Calculated properties

At the DFT (PBEsol) level, a Zn substitutional on In (Zn_In) in In1 Mg1 Zr2 in P4/mmm (1 in 8) shows a substitution energy of 0.60 eV.